Computed values

amorphous form of In2O3, O atom (bonded to 3 In; 2.90 Å from the defect) at interstitial H (charge -1; as H on metal; nearest metals In at 1.9 Å, In at 2.0 Å, In at 2.8 Å, In at 2.8 Å and In at 3.3 Å) by HSE06 on r2SCAN geometries (remark: such values missed their lab check; a learned potential made the glass; usually not the lowest form at this charge) → ¹⁷O quadrupole coupling constant (C_Q) 4.76 MHz
interstitial H in amorphous In-Ga-Zn oxide (In:Ga:Zn = 5:1:3), 168-atom sample no. 6 by HSE06 + transition-state theory with r2SCAN prefactors (remark: a learned potential made the glass; the activation energy is too high, to judge by measurements) → log10(D [cm²/s]) (q = +1, T = 100 °C) -19.0, log10(D [cm²/s]) (q = +1, T = 200 °C) -15.1, log10(D [cm²/s]) (q = +1, T = 300 °C) -12.7, log10(D [cm²/s]) (q = +1, T = 400 °C) -10.9
ordered Sc0.125Al0.875N in Cm, No. 8, point defect Ta(Al), ordered compound, not a random alloy, Wyckoff site 2a, 4 × N at d_avg = 1.91 Å by r2SCAN (remark: this charge state isn't settled) → tantalum Bader net charge at a total defect charge of 0 1.84 e, tantalum Bader net charge at a total defect charge of -1 1.45 e
the gas-phase dissociation Rh(EtCp)2⁺ → Rh(EtCp)⁺ + EtCp by ωB97M-V//ωB97X-D3(BJ) (remark: not checked against measurements) → ΔE_diss(0 K) 5.46 eV
gaseous ReF6⁻, triplet, anion of: rhenium hexafluoride by r2SCAN-D4//ωB97X-D3(BJ) (remark: the singlet is spin-contaminated, so the true gap is probably about twice this) → ΔE_elec(singlet − triplet) 0.35 eV
*SiH3N(CH3)2 → *N(CH3)2 + *SiH3 on the Si-terminated (111) facet of CoSi2 by harmonic transition-state theory on r2SCAN+rVV10//rev-vdW-DF2 (remark: the same calculation in rev-vdW-DF2 missed its lab check on barriers; the surface itself rearranges; only an estimate, as no saddle converged) → base-10 logarithm of the forward reaction rate constant in s⁻¹ at 200 °C 6.0, base-10 logarithm of the forward reaction rate constant in s⁻¹ at 300 °C 7.2, base-10 logarithm of the forward reaction rate constant in s⁻¹ at 400 °C 8.1, 300 °C reverse rate constant per site at unit coverages, log10(k/s⁻¹) 0.7, log10 of the reaction probability per incident gas molecule at 300 °C -1.5
H_O in the TiN(001)/m-HfO2(010)/TiN(001) stack, d = 1.8 Å from the electrode's outermost plane, interface 1, 3 Hf + 1 Ti coordination, 9.4×10¹³ cm^-2 by PBEsol (remark: one site in one model) → electron transfer to the electrode from the defect (QTAIM/Bader), number of electrons 0.44, Bader charge on H -0.57 e
low-density amorphous InGaZnO4 (5.53 g/cm³), O atom (bonded to 1 In, 1 Ga and 2 Zn at 1.86 to 2.33 Å), quenched structure 2, no defects by HSE06 on r2SCAN geometries (remark: such values missed their lab check; a learned potential made the glass) → ¹⁷O quadrupole coupling constant (C_Q) -3.64 MHz
amorphous mixed oxide of indium, gallium and zinc in the atomic proportions 10:1:1, In atom (bonded to 6 O; to 5 O without the defect; 2.56 Å from the defect) at interstitial H (charge -1; as a hydroxyl; nearest metals In at 2.6 Å, Ga at 2.7 Å, In at 2.7 Å, In at 2.7 Å and In at 2.8 Å) by HSE06 on r2SCAN geometries (remark: such values missed their lab check, which had only other elements; a learned potential made the glass; it may ionize in a larger cell; metals trap two of the electrons, and in HSE06 such forms are almost never as stable as charge +1) → ¹¹⁵In quadrupolar coupling constant C_Q -179 MHz
Cr-doped zinc-blende AlN (8.33% of cations replaced), 0 GPa, Al44Cr4N48 quasirandom supercell, single configuration by r2SCAN (remark: not checked against measurements) → unit-cell parameter a 4.383 angstrom
Pt2Si3 in P6_3/mmc, No. 194, r2SCAN-relaxed structure by r2SCAN + spin-orbit coupling → ρλ along the a axis at constant λ 11.6 ×10⁻¹⁶ Ω m², ρ₀λ product along c (constant mean free path approximation) 23.0 ×10⁻¹⁶ Ω m², ρ·λ (constant-MFP model, with ρ taken as 3/Tr σ) 13.9 ×10⁻¹⁶ Ω m²
an O vacancy near the interface of amorphous Al2O3 on amorphous SiO2, 0.5 Å into the amorphous SiO2 from interface 1, total charge +1, reaction: H in the O vacancy → the vacancy + H on a nearby anion by r2SCAN (remark: one path at one site in one model; more than one step, with one saddle converged; the products have a lower arrangement; not checked against measurements) → E_a,rev 0.44 eV